Calculated properties

Formula  Symmetry  System  Method  Ionization potential [eV]
CoLiO2(101) slab  Pnma  spin-restricted  r2SCAN  3.35